r²SCAN+rVV10 run on Sn3PbS4 [Pm], neutral Pb_i, supercell size: 32 atoms finished: calculated widest gap near the Fermi level = 0.750 eV, calculated gap between filled and empty levels = 0.000 eV